Calculated properties

| formula | space group | system | theory | remark | result |
|---|---|---|---|---|---|
| (211)-oriented ruthenium monosilicide surface | Pm3̄m, cubic | - | rev-vdW-DF2 | not checked against measurements | work function 4.83 eV |
| elementary step Al(CH₃CH(CH₂)CH₃)I2* → I* + Al(CH₃CH(CH₂)CH₃)I* on the Al termination of Al₃Ta(110) | - | - | harmonic transition-state theory on RPBE//rev-vdW-DF2 | - | log10 of the forward rate constant in s⁻¹ (200 °C) 11.3; log10 of the forward rate constant in s⁻¹ (300 °C) 11.6; log10 of the forward rate constant in s⁻¹ (400 °C) 11.7; log10 of the backward rate constant in s⁻¹ (300 °C, per site at unit coverages) 11.1; log10 of the reaction probability per collision from the gas (300 °C) 0.0 |
| hexagonal gallium(III) nitride | - | Si_N, charge -1, atom: Si with 4 Ga at 2.19 to 2.20 Å, part of the defect | r²SCAN | - | Bader charge of Si (ground state) -0.16 e |
| SiH₄ on a (2×2)-O overlayer at hcp hollows on Ru(0001), θ_O = 1/4 ML | - | coverage 0.99 per nm², reacted: split into SiH2 (on Ru) and 2 × H (on Ru), 2 Si-H bonds opened | vdW-DF2 | not checked against measurements | reactive adsorption energy from the gas (negative if exothermic) -0.74 eV |
| gas-phase reaction C6H5NH2 + cyclo[CH2SiH2CH2SiH2] → C6H5NHSiH2CH2SiH2CH3 | - | second reactant: a molecular model of a carbosilane ring of two Si; surface modeled: a low-k organosilicate | ωB97M-V//ωB97X-D3(BJ) | - | Eckart tunneling factor at the highest transition state (100 °C) 1.1; Eckart tunneling factor at the highest transition state (200 °C) 1.1; Eckart tunneling factor at the highest transition state (300 °C) 1; Eckart tunneling factor at the highest transition state (400 °C) 1 |
| vanadium disilicide | P6₂22, hexagonal | randomly placed V atoms on Si sites, concentration 5% on the silicon sublattice, 3.2 per 100 sites overall | r²SCAN on PBEsol geometries | - | density of states at the Fermi level 0.55 states/(eV atom) |
| InGaZnO₄ quenched into the amorphous state at 270 K ps⁻¹ | - | Ga atom (bonded to 5 O at 1.84 to 2.15 Å) (the lower in coupling of 2 such), undefected host, quenched structure no. 3 | HSE06 on r²SCAN geometries | such values missed their lab check; a learned potential made the glass | quadrupole coupling C_Q of ⁷¹Ga -17.0 MHz |
| OH-terminated amorphous SiO₂ (4.1 OH nm⁻²) | - | reaction O-H* + HfCpCl3 → O-Hf(C5H5)Cl2* + HCl (HfCpCl3 = trichloro(cyclopentadienyl)hafnium) at a full inhibitor layer of (dimethylamino)trimethylsilane (bound by SiMe3(NMe2) + H* → SiC3H9* + C2H7N; 2.8 per nm²), less one molecule per cell,, 1.45 nm² periodic slab, gas held at 10 Pa | transition-state theory on rev-vdW-DF2//r²SCAN+rVV10 | not checked against measurements; one patch of a glass that a learned potential made; the slab has a lower form; with estimated vibrations | log10 of the net rate per site in s⁻¹, ignoring competing reactions (150 °C) -3.1; log10 of the net rate per site in s⁻¹, ignoring competing reactions (250 °C) -2.9; log10 of the net rate per site in s⁻¹, ignoring competing reactions (350 °C) -2.7 |
| dissociation of adsorbed Ni(PF₃) into adsorbed Ni and adsorbed PF₃ on the mixed Al/Ni-terminated NiAl(110) surface | - | - | r²SCAN+rVV10//rev-vdW-DF2 | this method puts whole depositions too far uphill | reaction energy (each species adsorbed separately) 0.33 eV |
| amorphous SiOCN network in which 11% of the atoms are hydrogen (simulation cell Si₄₀O₄₀N₁₈C₁₀H₁₄) | - | reaction Si-C + H2O → Si-OH + H-C of one molecule with one Si-C bond, at one 1.88 Å bond picked as typical, with the attacked Si bonded to 2 O, 1 N and 1 C, and the leaving C to 4 Si at angles of 105°, 111° and 122° to the bond, with the molecule beside it, before it reacts | r²SCAN+rVV10 | the glass is a bond-switching model | Bader charge of the attacked Si 3.06 e; Bader charge of the leaving C -2.73 e; Bader charge of the molecule's O -1.26 e; Bader charge of the transferred H 0.64 e |
| amorphous indium zinc oxide with an atomic In:Zn ratio of 1:2 | - | H atom (neighbours Zn at 1.71 Å (which has 5 O), Zn at 1.72 Å (4 O); nearest O at 2.49 and 2.55 Å) at an O vacancy holding two H (charge 0; as two H on metals; the missing O was bonded to 2 In and 2 Zn; nearest metals Zn at 1.9 Å, In at 2.1 Å, In at 2.2 Å, Zn at 3.0 Å and Zn at 3.3 Å) | LAK on r²SCAN geometries | such values missed their lab check, which had only other elements; a learned potential made the glass; the sign means little, as η is near 1 | quadrupole coupling C_Q of ²H 0.036 MHz; field-gradient asymmetry η 0.97 |
| SiHBr + Br channel of gas-phase SiHBr₂ dissociation | - | - | B2GP-PLYP-D3(BJ)//ωB97X-D3(BJ) | not checked against measurements | bond dissociation energy at 0 K 2.68 eV |
| *MoH₂ + *H → *MoH + *H₂ on MoSi₂(101̄1) (hexagonal, Si-terminated) | - | - | harmonic transition-state theory on optB88-vdW//rev-vdW-DF2 | the same calculation in rev-vdW-DF2 missed its lab check on barriers; the surface itself rearranges; an adsorbed atom has sunk below the surface; the saddle is only one stage's, and another may be higher; DFT didn't follow the whole path | log10 of the forward rate constant in s⁻¹ (200 °C, per site at unit coverages) 5.1; log10 of the forward rate constant in s⁻¹ (300 °C, per site at unit coverages) 6.6; log10 of the forward rate constant in s⁻¹ (400 °C, per site at unit coverages) 7.7 |
| hexagonal La2O3 | P-3m1 | Sn on La's site, charge -1, atom: Sn with 4 O at 2.19 to 2.30 Å, part of the defect | HSE06 ΔSCF on r²SCAN geometries | such values missed their lab check, which had only other elements | core-level Sn 3d binding-energy shift (relative to Sn on La's site at charge +1) -0.82 eV |
| the aqueous reaction CH3C(O)OOH + [SiH2(BH3)(SiH2OH)]⁻ → CH3COOH + [SiH2(BH3)(OSiH2OH)]⁻ | - | undissociated molecules at 1 mol/L in pure water, no explicit solvent | ωB97M-V/C-PCM//B3LYP-D4 | checked against only a few measurements | Gibbs energy of reaction at 25 °C -538.2 kJ/mol |
| C2H4 adsorbed on Mo(110) precovered with 8.0 O per nm² | - | 1.12 nm² cell | r²SCAN+rVV10//rev-vdW-DF2 | the same calculation in rev-vdW-DF2 missed its lab check on clean surfaces | adsorption energy (negative if bound) -1.48 eV; change in adsorption energy from the clean surface (positive if weaker) 0.55 eV |
| the gas-phase dissociative ionization e⁻ + ScH(NHMe)2 → Sc(NHMe)2 + H⁺ + 2 e⁻ | - | - | B2GP-PLYP-D3(BJ)//ωB97X-D3(BJ) | not checked against measurements | thermochemical threshold energy at 0 K 16.68 eV |
| Si DB backed by three Si atoms near the Si(001)/Al₂O₃ interface | - | 0.9 Å into the Si from interface 1, the upper (001) face of Si against Al2O3, total charge 0, reaction: Si• + H2O → Si-OH + H | LC-ωPBE + transition-state theory with a kT/h prefactor | one path at one site in one model; the bonds that change differ from those named; the released atom ends up bonded, not free; not checked against measurements | log10 of the zero-point-corrected reverse rate per second (at 125 °C) -14.7; log10 of the zero-point-corrected reverse rate per second (at 400 °C) -3.2 |
| hydroxylated anatase TiO2(001), with 4.7 terminal OH per nm² | - | reaction O-H* + InMe3 → O-InMe2* + CH4 (first ligand exchange), 1.28 nm² cell | transition-state theory on r²SCAN+rVV10 | this method missed its lab check on barriers | log10 of the rate of crossing the barrier in s⁻¹ (from the gas at 1 Torr, per free site, 400 °C) 4.4; log10 of the rate constant of crossing the barrier in s⁻¹ (from the adsorbed state, 100 °C) 9.3; log10 of the rate constant of crossing the barrier in s⁻¹ (from the adsorbed state, 200 °C) 10.1; log10 of the rate constant of crossing the barrier in s⁻¹ (from the adsorbed state, 300 °C) 10.6; log10 of the rate constant of crossing the barrier in s⁻¹ (from the adsorbed state, 400 °C) 11.0 |
| gas-phase reaction InH2(OEt) → InH2 + OEt | - | - | PBE0-D3(BJ) | - | In-O distance to the leaving ligand in the reactant 1.989 Å; total Wiberg-Mayer bond order to the leaving ligand 0.80; relaxed force constant of the bond that breaks 287 N/m; Bader charge on the leaving ligand in the reactant -0.66 e; electronic dissociation energy to unrelaxed fragments 339 kJ/mol |
| decomposition of adsorbed SiClN(C(CH₃)(NCH(CH₃)₂))(CH(CH₃)₂) to adsorbed SiN(C(CH₃)(NCH(CH₃)₂))(CH(CH₃)₂) and an adsorbed chlorine atom on the silicon-terminated (111) surface of CoSi₂ | - | - | optB88-vdW//rev-vdW-DF2 | the same calculation in rev-vdW-DF2 missed its lab check; the saddle is mainly another motion than the bond's breaking | activation barrier from the adsorbed reactant 0.87 eV |
| polar orthorhombic (Pca21) HfO2 with Pr on 12.5% of the cation sites and compensating vacancies on 3.12% of the O sites | - | stress-free, one quasi-random Hf28Pr4O62 cell, single domain, axis 1 the long one and 3 along the polarization as counted from fluorite | r²SCAN | not checked against measurements; the polar phase is strongly distorted | elastic constant C11 286 GPa; elastic constant C22 389 GPa; elastic constant C33 378 GPa; elastic constant C23 131 GPa; elastic constant C13 83 GPa; elastic constant C12 118 GPa |
| reaction Al(hfac)Cl2* → AlCl2* + hfac* on Al-terminated θ-CuAl2(001) | - | hfac: hexafluoroacetylacetonate | optB88-vdW//rev-vdW-DF2 | this method puts whole depositions too far uphill; the surface itself rearranges | reaction energy (each species adsorbed separately) -0.19 eV |
| gas-phase dissociative ionization e⁻ + 2-C4F8 → CF3CFCFCF2 + F⁺ + 2 e⁻ | - | parent molecule: (E)-octafluoro-2-butene | r²SCAN-D4//ωB97X-D3(BJ) | - | thermochemical threshold energy at 0 K 22.15 eV |
| amorphous 2:3:1 indium-gallium-zinc oxide | - | O atom (bonded to 1 In and 2 Ga; 1.64 Å from the defect) at interstitial H (charge -1; as a hydroxyl; nearest metals Ga at 2.5 Å, In at 2.5 Å, Ga at 2.6 Å, Ga at 3.0 Å and Ga at 3.0 Å) | LAK on r²SCAN geometries | such values missed their lab check; a learned potential made the glass; it may ionize in a larger cell; metals trap two of the electrons, and in HSE06 such forms are almost never as stable as charge +1 | quadrupole coupling C_Q of ¹⁷O 3.53 MHz |
| 3C-SiC | F-43m | Ba on C's site, charge +4, no free-carrier scattering, 1e20 defects/cm³ | PBEsol (partly with r²SCAN force constants) + T-matrix and Boltzmann transport | the same calculation in r2SCAN missed its lab check on dopants that give free carriers; the defect's scattering is probably a little low; from a small supercell, whose images affect the defect strongly | lattice thermal conductivity at 300 K (free paths limited by boundaries to 20 nm) 25.4 W/(m K); lattice thermal conductivity at 300 K (free paths limited by boundaries to 100 nm) 52.6 W/(m K); lattice thermal conductivity at 300 K (free paths limited by boundaries to 1000 nm) 87.2 W/(m K) |
| monoclinic ZrO2 | P21/c | F on O's site next to Si on Zr's site, charge -1, at a 4-fold site of O, C1 symmetry | HSE06 at r²SCAN's lattice | - | mean distance from Si to 3 O neighbours (for the defect's Si) 1.769 Å; mean distance from F to 2 Zr neighbours (for the defect's F) 2.191 Å |
| amorphous HfO₂ with 3.3 F per nm² put in place of OH, relative to a starting surface with 6.7 OH per nm² | - | removal of one surface atom as HfF4(g), surface area of 1.20 nm² per cell | rev-vdW-DF2//r²SCAN+rVV10 | not checked against measurements; a rebuilt layer, which a real surface needn't reach; an upper bound; one patch of a glass that a learned potential made | removal energy (at the easiest site found, with any ligands taken from the surface) 4.45 eV |
| interstitial O in amorphous In-Ga oxide (In:Ga = 2:1) | - | at a site where it rests at charge 0 as a peroxide ion, with O bonded to Ga at 1.98 Å, In at 2.30 Å, In at 2.32 Å, and O bonded to Ga at 2.13 Å, In at 2.13 Å | DD-PBE0 | a learned potential made the glass; not checked against measurements, and a related check on crystals missed; a single hole may be bound too weakly; one site in one model | effective correlation energy U -0.98 eV |
| ferroelectric t-KNbO₃(001) (P4mm) between (001)-oriented palladium plates with no voltage across them | - | 17 cation planes thick, ending in NbO2, fcc Pd strained to fit the film, abrupt single-domain model | r²SCAN+rVV10 | the same calculation in HSE06 missed its lab check; sensitive to the k-mesh; carriers spilled into the film in r2SCAN+rVV10, so barriers and fields reflect a pinned band edge, not the interface | electron barrier (interface that the polarization points away from) -0.05 eV; electron barrier (interface that the polarization points toward) -0.44 eV; hole barrier (interface that the polarization points away from) 2.03 eV; hole barrier (interface that the polarization points toward) 2.42 eV |
| gas-phase dissociation WF5(OiPr) → WF4(OiPr) + F | - | - | PBE0-D3(BJ)//ωB97X-D3(BJ) | not checked against measurements | bond dissociation energy at 0 K 4.92 eV |
| amorphous 1:1:4 indium-gallium-zinc oxide | - | In atom (bonded to 5 O; to 6 O without the defect; 2.69 Å from the defect) at interstitial H (charge -1; as a hydroxyl; nearest metals Zn at 2.2 Å, Zn at 2.7 Å, In at 2.7 Å, Zn at 2.7 Å and Zn at 2.8 Å) | LAK on r²SCAN geometries | such values missed their lab check, which had only other elements; a learned potential made the glass; it may ionize in a larger cell; metals trap two of the electrons, and in HSE06 such forms are almost never as stable as charge +1; the sign means little, as η is near 1 | quadrupole coupling C_Q of ¹¹⁵In 149 MHz |